compound  symmetry  system  functional  result
C4H6N2S2Sn  Pmmn  at 2 GPa  HSE06+D3  longest S–X distance (X = first-shell neighbor) 1.592 Å; volume change -12.00 %
S  P-1  at 1.5 GPa  r2SCAN+D3(BJ)  longest S–X distance (X = first-shell neighbor) 2.050 Å; volume change -9.352 %
Ag2SnS2Te  Cmc21  uniaxial strain ε = +0.5% along [100]  HSE06  longest S–X distance (X = first-shell neighbor) 2.582 Å; ⟨ε⊥⟩ -0.153 %
Ni2AgS4  P2/m  at 9 GPa  r2SCAN  longest S–X distance (X = first-shell neighbor) 2.636 Å; volume change -9.137 %
C18H14N2S4  P21/c  (100)-plane biaxial strain: +0.5%  r2SCAN+D3(BJ)  longest S–X distance (X = first-shell neighbor) 1.742 Å
orthorhombic GeS  Pnma  -  r2SCAN+rVV10  longest S–X distance (X = first-shell neighbor) 2.435 Å
C6H12S2  P-1  at 1 GPa  HSE06+D3  longest S–X distance (X = first-shell neighbor) 1.789 Å; volume change -8.973 %
As2SSe2  C2/m  at 0.5 GPa  r2SCAN+D3(BJ)  longest S–X distance (X = first-shell neighbor) 2.543 Å; volume change -2.196 %
C6Al2Cl10N2S4  P-1  -2% uniaxial strain along [001]  HSE06+D3  longest S–X distance (X = first-shell neighbor) 1.703 Å
In2GaS  Cmcm  -1% biaxial strain in the (010) plane  r2SCAN  longest S–X distance (X = first-shell neighbor) 2.877 Å; strain perpendicular to the (010) plane 0.500 %
SO2  Aea2  at 0.5 GPa  HSE06+D3  longest S–X distance (X = first-shell neighbor) 1.423 Å; volume change -5.859 %
RbCr5S8  C2/m  (001)-plane biaxial strain: +0.5%  r2SCAN  longest S–X distance (X = first-shell neighbor) 2.542 Å; strain perpendicular to the (001) plane -0.337 %
Ca4GeTe2S3  C2  uniaxial strain ε = -0.8% along [100]  HSE06  longest S–X distance (X = first-shell neighbor) 3.058 Å; ⟨ε⊥⟩ 0.164 %
C12H12S4  P21/c  at 2 GPa  r2SCAN+D3(BJ)  longest S–X distance (X = first-shell neighbor) 1.762 Å; volume change -9.462 %
Cu4Zn2SiGeS8  C2  uniaxial strain ε = +2% along [010]  HSE06  longest S–X distance (X = first-shell neighbor) 2.366 Å
chalcostibite CuSbS2  -  at 1.5 GPa  HSE06  longest S–X distance (X = first-shell neighbor) 2.429 Å; volume change -2.870 %
NbW2S3Te3  Cm  (100)-plane biaxial strain: +1.2%  r2SCAN+D3(BJ)  longest S–X distance (X = first-shell neighbor) 2.457 Å; strain perpendicular to the (100) plane -1.109 %
Zr4Te5S  C2/m  -1.5% biaxial strain in the (010) plane  r2SCAN  longest S–X distance (X = first-shell neighbor) 2.588 Å; strain perpendicular to the (010) plane 0.798 %
SnMoS4  Pmma  (010)-plane biaxial strain: +0.8%  rev-vdW-DF2  longest S–X distance (X = first-shell neighbor) 2.711 Å; strain perpendicular to the (010) plane -0.372 %
C26H12S8  P-1  at 2 GPa  rVV10  longest S–X distance (X = first-shell neighbor) 1.769 Å; volume change -9.680 %
BiTeS  C2/m  +1% biaxial strain in the (001) plane  PBEsol  longest S–X distance (X = first-shell neighbor) 3.037 Å; strain perpendicular to the (001) plane -0.056 %
Cu2SO3  P21/c  (010)-plane biaxial strain: +1.6%  r2SCAN  longest S–X distance (X = first-shell neighbor) 1.537 Å; strain perpendicular to the (010) plane -1.659 %
C5H4Br2OS2  C2/c  at 1 GPa  r2SCAN+D3(BJ)  longest S–X distance (X = first-shell neighbor) 1.767 Å; volume change -6.479 %
Ge6S3Se2Te  Cm  (001)-plane biaxial strain: -2.4%  PBEsol  longest S–X distance (X = first-shell neighbor) 3.145 Å; strain perpendicular to the (001) plane 2.688 %
TaWS5  C2/c  at 3 GPa  r2SCAN  longest S–X distance (X = first-shell neighbor) 2.954 Å; volume change -3.068 %
U2CoS5  C2/c  (001)-plane biaxial strain: +4.5%  PBEsol  longest S–X distance (X = first-shell neighbor) 2.787 Å; strain perpendicular to the (001) plane -3.298 %
WMo3S6Se2  Imm2  -  r2SCAN+D3(BJ)  longest S–X distance (X = first-shell neighbor) 2.409 Å
stibnite Sb2S3  -  (100)-plane biaxial strain: +1.5%  r2SCAN+D3(BJ)  longest S–X distance (X = first-shell neighbor) 2.690 Å; strain perpendicular to the (100) plane -1.182 %
Y3InS6  Cmc21  uniaxial strain ε = -1.5% along [100]  HSE06  longest S–X distance (X = first-shell neighbor) 2.914 Å; ⟨ε⊥⟩ 0.352 %
Cd5BeS3Te3  Cm  -2.4% biaxial strain in the (001) plane  r2SCAN  longest S–X distance (X = first-shell neighbor) 2.570 Å; strain perpendicular to the (001) plane 2.778 %
ReSnTeS2Se  Cm  -1.5% biaxial strain in the (010) plane  r2SCAN  longest S–X distance (X = first-shell neighbor) 2.577 Å; strain perpendicular to the (010) plane 0.465 %
FeRh2S4  P-1  uniaxial strain ε = -1% along [001]  PBEsol  longest S–X distance (X = first-shell neighbor) 2.484 Å; ⟨ε⊥⟩ 0.205 %